DFT results

β-Si3N4(0001) with 6.0 OH and 6.0 NH per nm², carrying the product of Ru(dmbd)(CO)3 → Ru(dmbd)(CO)2* + CO, reaction Ru(dmbd)(CO)2* + H2 → Ru(dmbd)(CO)2(H2) (which leaves the surface), 1.50 nm² cell | ωB97M-V//r2SCAN+rVV10 (remark: not checked against measurements; the slab has a lower form) | ΔE_r for forming the adsorbed products from the non-interacting reactants -0.31 eV | E(separated products) − E(separated reactants) 0.31 eV | gaseous product desorption energy 0.63 eV
the reaction Mo(PF3)6(g) + 9 H2(g) + 6 NH3(g) → Mo(s) + 3 N2(g) + 6 PH3(g) + 18 HF(g) | r2SCAN+rVV10//rev-vdW-DF2 (remark: this method missed its lab check, putting depositions too far uphill) | electronic contribution to the reaction energy 18.71 eV | reaction free energy at 200 °C with each gas at 1 bar 9.23 eV | reaction free energy at 300 °C with each gas at 1 bar 7.40 eV | reaction free energy at 400 °C with each gas at 1 bar 5.59 eV